[r2SCAN meta-GGA] TiMoMn4 (F-43m), Cd atom occupying a Mn lattice site, 1 in 16: substitution energy E_sub = 2.01 eV
[r2SCAN+rVV10] akimotoite (MgSiO3) (R-3), Te substituting for Si, 1 in 8: substitution energy E_sub = 8.56 eV
[HSE06 hybrid DFT] In5AlPSb5 (P1), Ga atom occupying an In lattice site (site 2 of 5), 1 in 20: substitution energy E_sub = 0.16 eV
[HSE06 hybrid DFT] Ti4Nb4Rh (I4/mmm), Ta atom occupying a Nb lattice site, 1 in 12: substitution energy E_sub = 0.08 eV
[DFT (PBEsol)] Gd2Ni12As7 (P-6), Sc substituting for Gd (18-fold site), 1 in 4: substitution energy E_sub = 0.50 eV
[r2SCAN+SOC] Nb3Te (Pm-3n), Sc atom occupying a Nb lattice site, 1 in 24: substitution energy E_sub = -0.20 eV
[SevenNet-0 (machine-learned potential)] SrPt3P (C2/m), La atom occupying a Sr lattice site, 1 in 6: substitution energy E_sub = -1.14 eV
[DFT (PBEsol)] AgCuGa (P-6m2), Ge substituting for Ga, 1 in 12: substitution energy E_sub = 0.47 eV
[PET-OMat-S (machine-learned potential)] LiNbO3-type ZnSnO3 (R3c), Ru substituting for Zn, 1 in 8: substitution energy E_sub = 2.79 eV
[PET-MAD-S 1.6 (machine-learned potential)] cinnabar-type CdTe (P3121), Pb substituting for Cd, 1 in 12: substitution energy E_sub = 0.40 eV
[DFT-LDA] TiO2-II (Pbcn), P atom occupying a Ti lattice site, 1 in 16 (remark: doubtful: it includes the strain energy of another functional's geometry): substitution energy E_sub = 4.29 eV
[DFT (PBEsol)] wurtzite CdSe (P6_3mc), Sn atom occupying a Se lattice site, 1 in 18: substitution energy E_sub = 3.27 eV
[r2SCAN meta-GGA] Pd5InSb (P4/mmm), Co atom occupying a Pd lattice site (12-fold site), 1 in 20: substitution energy E_sub = 1.28 eV
[r2SCAN meta-GGA] Co3Se4O10Cl2 (C2/m), Ga substituting for Co (site 1 of 2), 1 in 6: substitution energy E_sub = -0.27 eV
[r2SCAN meta-GGA] ordered Mg0.75Hg0.25Se (P-43m), Tl atom occupying a Hg lattice site, 1 in 4: substitution energy E_sub = 0.47 eV
[DFT (PBEsol)] rock-salt SrO, Ce atom occupying a Sr lattice site, 1 in 16 (remark: doubtful): substitution energy E_sub = 0.52 eV